Simulation summary

r2SCAN meta-GGA gives hexagonal Ta₄SnC₂As [P6̄m2] (remark: metallic, and in good metals electrons carry most of the heat) an electronic thermal conductivity LσT at room temperature (Wiedemann–Franz) of 28 W m-1 K-1, a B/G of 2.03, a longitudinal speed of sound of 5.09 km/s, a transverse speed of sound of 2.77 km/s, a Debye velocity of 3.09 km/s, a Debye temperature θD of 374 K and a lower limit of lattice thermal conductivity of 0.97 W m-1 K-1.